AlBaF6Tl (P4/nmm); r2SCAN; average volume per atom 16 Å³/atom